Calculated properties

Calculations on RuO4 adsorbed on clean (0001) facet of Ru (1.01 nm² periodic slab model) with RPBE//r²SCAN+rVV10 (remark: not checked against measurements; a lower, reacted state exists) yield a non-dissociative adsorption energy (negative if bound) of -2.42 eV.
With transition-state theory on HSE06-D3(BJ)//r²SCAN+rVV10, we obtain for methoxo(methyl)bis(methylcyclopentadienyl)hafnium adsorbed on a full inhibitor layer of butylphosphonic acid (bound by BuPO3H2 + OH* → PC4H10O3* + H2O; 3.4 per nm²) on a-SiO₂ slab with 4.1 surface OH per nm² (10 Pa gas pressure, 1.45 nm² cell) (remark: not checked against measurements; one patch of a glass that a learned potential made; the slab has a lower form; with estimated vibrations) a common logarithm of the fraction of sites occupied by the intact molecule at equilibrium at 250 °C, disregarding reactions of -6.8.
With ωB97M-V//ωB97X-D3(BJ), we obtain for the gas-phase dissociation FeCpEt(CO) → FeCp(CO) + C2H5 (remark: not checked against measurements; the double hybrid and the other functionals disagree; a ground state's spin is unsure) a dissociation energy at 0 K of 1.69 eV.
With r²SCAN ΔSCF on r²SCAN+rVV10 geometries, we obtain for a Si atom (in I2Si; bonded to 2 I, and to 2 Si of the surface) of reacted SiI4 (split into I2Si (on Ni and Si) and 2 × I (on Ni and Si)) on bare NiSi(010), in the setting Pnma, whose b is the shortest axis (coverage 0.89 per nm²) (remark: its lab check passed, but had no case like this; the thin slab distorts; the surface is metastable, as it has a lower form; other products may be lower) a Si 2p3/2 BE (vs. EF, one-point calibration to experiment) of 100.15 eV, a XPS chemical shift of Si 2p3/2 from the substrate component of 0.58 eV, an initial-state Si 2p3/2 chemical shift referenced to the substrate signal of 0.59 eV and a screening component of the substrate-referenced silicon 2p3/2 binding-energy shift of -0.01 eV.
With r²SCAN+rVV10 on rescaled r²SCAN geometries, we obtain for O trapped at a vacancy of Si in orthorhombic dinickel silicide (Ni₂Si) in No. 62 (O neighboring 1 Si and 4 Ni, vacancy creation included, reference states: O₂(g) for added O, elemental silicon for removed Si) (remark: not checked against measurements) an E_sol (no ZPE) of 1.42 eV and an energy of solution corrected for zero-point vibrations using r2SCAN frequencies of 1.45 eV.
With rev-vdW-DF2, we obtain for 1T-ZrS₂ (monolayer, free-standing), defect: Ni adatom (remark: not checked against measurements) a neutral defect formation energy referenced to fcc Ni of 0.15 eV.
Calculations on a substrate-free film of 10 cation layers cut parallel to (11-20) from a wurtzite-type AlN crystal (P63mc) (HCl uptake: 1 per 27 Å² per face) with r²SCAN+rVV10 (remark: the same calculation in HSE06 missed its lab check; sensitive to the arrangement of H; the k-mesh can miss a band edge) yield an ionization energy from the bulk VBM averaged over both surfaces of 7.70 eV.
With HSE06 on r²SCAN geometries, we obtain for a Ga atom (with a share of the trapped electrons; neighbours O at 1.94 and 1.94 Å; H at 1.76 Å; nearest metal In at 2.77 Å; 1.76 Å from the defect) at an O vacancy holding one H (charge -1; as H on metal; the missing O was bonded to 3 In and 1 Ga; nearest metals In at 2.1 Å, Ga at 2.2 Å, In at 2.5 Å, In at 2.7 Å and In at 3.7 Å) in a-InGaO (In:Ga = 3:1) (remark: such values missed their lab check; a learned potential made the glass; it may ionize in a larger cell; metals trap two of the electrons, and in HSE06 such forms are almost never as stable as charge +1) a ⁷¹Ga quadrupolar coupling constant C_Q of -15.8 MHz and an EFG asymmetry parameter η of 0.17.